Computed values

cubic Ni2MnIn (No. 225) was studied in PBE+D3, where its net moment equals 1.05 μB/atom. Experiment gives it a saturation moment per atom of 1.11 μB (L2_1).
triclinic K2Mn(SO4)2·2H2O (No. 2) was studied in PBE0 (remark: in its own antiferromagnetic order), where its net moment equals 0.00 μB/atom.
Within rev-vdW-DF2, C15 HfCo2 (Fd-3m) is found to have a net moment of 0.20 μB/atom.
melonite (NiTe2) was studied in GGA-PBEsol, where its net moment equals 0.00 μB/atom.